Computed values

- diamond-cubic Ge (Fd-3m), In on Ge's site next to N on Ge's site, at the measured lattice, charge 0, atom: Ge with 1 N at 2.06 Å and 3 Ge at 2.48 to 2.52 Å, 2.1 Å from the defect: PBEsol ΔSCF on r²SCAN geometries (remark: such values missed their lab check; one k-point can split like atoms by about 0.3 eV; less sure, as charge may have moved towards the hole) ΔBE(Ge 2p) vs. defect-free bulk 0.52 eV
- SiO₂/Ge(001), Ge atom (bonded to 1 P at 2.40 Å and 3 Ge at 2.45 to 2.48 Å; bonded to the added P; 2.0 Å into the Ge from the interface) at a Ge dangling bond (backed by two Ge and one O) with P in place of the Ge (charge 0; 0.6 Å into the Ge from the interface) in a stack: HSE06 ΔSCF (remark: atoms' shifts narrowly missed their lab check; one small model of the interface) ΔBE(Ge 2p) vs. the interior mean of defect-free Ge 0.00 eV
- coherent Si₀.₅Ge₀.₅/Si(001) heterostructure with Si₀.₅Ge₀.₅ strained to the substrate, Ge atom (bonded to 3 Si at 2.40 to 2.54 Å; 2.1 Å from the defect's centre; 2.1 Å into the Si0.5Ge0.5 from the interface) at a Si vacancy (charge 0; 0.7 Å into the Si0.5Ge0.5 from the interface) in a stack: r²SCAN ΔSCF on HSE06 geometries (remark: atoms' shifts narrowly missed their lab check; one small model of the interface) defect-induced shift in the Ge 2p binding energy of the same atom -0.26 eV
- wurtzite GaN (P63mc), Ca on Ga's site next to Ge on Ga's site, charge 0, atom: Ge with 4 N at 1.83 to 1.91 Å, part of the defect: r²SCAN ΔSCF (remark: such values missed their lab check) ΔEB(Ge 2p) relative to Ge_Ga (q = +1) -0.54 eV, initial-state component of the Ge 2p XPS chemical shift, referenced to germanium substituting for gallium in the +1 charge state -0.54 eV, final-state relaxation contribution to the Ge 2p BE shift (reference: Ge on the Ga sublattice at charge +1) 0.00 eV
- GeO₂/Ge(001) structure after nitridation, Ge atom (bonded to 1 F at 1.75 Å and 3 Ge at 2.40 to 2.44 Å; bonded to the added F; 1.1 Å into the Ge from the interface) at a Ge dangling bond (backed by three Ge) with added F (charge 0; 0.7 Å into the Ge from the interface) in a stack: PBEsol ΔSCF on HSE06 geometries (remark: atoms' shifts narrowly missed their lab check; one small model of the interface) ΔBE(Ge 2p) vs. the interior mean of defect-free Ge 0.48 eV, Ge 2p initial-state shift with respect to the average binding energy in the interior of the germanium without the defect 0.12 eV, contribution of final-state effects to ΔEB(Ge 2p), measured from the mean EB inside the Ge without the defect 0.36 eV
- SiO2 on Si0.5Ge0.5(001) strained to Si, Ge atom (bonded to 2 Si at 2.41 to 2.58 Å and 2 Ge at 2.45 to 2.46 Å; 4.2 Å from the defect's centre; 7.7 Å into the Si0.5Ge0.5 from the other interface) at interstitial H (charge -1; 7.9 Å into the Si0.5Ge0.5 from the interface) in a stack: HSE06 ΔSCF (remark: atoms' shifts narrowly missed their lab check; one small model of the interface; the alloy is an ordered stand-in) defect-induced shift in the Ge 2p binding energy of the same atom -0.73 eV
- HfO2 on Ge(001), Ge atom (bonded to 3 Ge at 2.50 to 2.54 Å; 0.0 Å from the defect's centre; 0.2 Å into the Ge from the interface) at a Ge dangling bond (backed by three Ge) (charge -1; 0.2 Å into the Ge from the interface) in a stack: PBEsol ΔSCF on HSE06 geometries (remark: atoms' shifts narrowly missed their lab check; one small model of the interface; includes a wider rearrangement of the stack) ΔBE(Ge 2p) vs. the interior mean of defect-free Ge -1.01 eV, Ge 2p initial-state shift with respect to the average binding energy in the interior of the germanium without the defect -0.98 eV, contribution of final-state effects to ΔEB(Ge 2p), measured from the mean EB inside the Ge without the defect -0.03 eV
- bixbyite yttrium oxide, Ge dopant on an Y site next to a vacancy on the O sublattice (GeY–VO), charge +1, on the Y site with 6 O at 2.25 to 2.33 Å, atom: Ge with 3 O at 1.92 to 1.96 Å, part of the defect: r²SCAN ΔSCF (remark: such values missed their lab check) ΔEB(Ge 2p) relative to Ge_Y (q = +1) -1.34 eV, initial-state component of the Ge 2p XPS chemical shift, referenced to germanium substituting for yttrium in the +1 charge state -0.98 eV, final-state relaxation contribution to the Ge 2p BE shift (reference: Ge on the Y sublattice at charge +1) -0.36 eV